Computed values

1. ScMoC2, (11-20)-oriented slab, thickness t ≈ 8 Å (ordered-cell indices), Hf substitution at the outermost Sc sites: TM net magnetization 0.1 Bohr magnetons per atom
2. hexagonal ThPtIn (P-62m), neutral Th antisite on the In site, 27-atom simulation cell, with respect to the elemental phases: MACE-MPA-0 (machine-learned potential) ΔE_f 1.2 eV
3. TiMo2TaS8 (P-6m2): r2SCAN+rVV10 average DOS within approximately ±0.4 eV of the Fermi level 0.290 states/eV per atom
4. SrHfO3 (Cmcm), Re substituting for Sr (8-fold site), 1 in 8: WC theoretical largest energy gap near the Fermi level 2.001 eV, theoretical gap between the highest occupied and lowest unoccupied levels 0.557 eV [experiment: undoped SrHfO3 (cubic perovskite, Pm-3m): band gap = 6.1 eV]
5. tetragonal Ba2IrO4 (I4/mmm), Br atom occupying an O lattice site (next to 1 Ir), 1/20 substitution: LDA (remark: doubtful: it includes the strain energy of another functional's geometry) substitution energy E_sub 2.5 eV
6. tetragonal Au2AgZn (110) (P4/mmm), thickness t = 4.2 Å: PET-MAD-S 1.6 (machine-learned potential) E_surf 0.9 J m-2
7. CaSn2Te3 (Immm), (010) surface, 9.4 Å film: r2SCAN+SOC ionisation energy 4.2 eV
8. orthorhombic ScAgTe2O8 (010) (Cmmm), thickness t = 10.7 Å: MACE-MPA-0+D3(BJ) (machine-learned potential) E_surf 0.4 J m-2
9. monoclinic Sn2Ge3 (C2), Bi atom occupying a Sn lattice site (next to 2 Ge and 2 Sn), 1/12 substitution: LDA (remark: doubtful: it includes the strain energy of another functional's geometry) substitution energy E_sub 0.8 eV
10. tetragonal NdRh2P2 (P4/nmm): r²SCAN net magnetization 0.6 Bohr magnetons per atom
11. monoclinic W2TiVO8 (P2/m): HSE06 (remark: not the ground state) average DOS within approximately ±0.4 eV of the Fermi level 0.190 states/eV per atom, spin polarization P close to the Fermi level 56.16 %, maximum atom-resolved spin moment 1.798 Bohr magnetons
12. trigonal Sc3Rh2 (P-3m1): r²SCAN average DOS within approximately ±0.2 eV of the Fermi level 0.704 states/eV per atom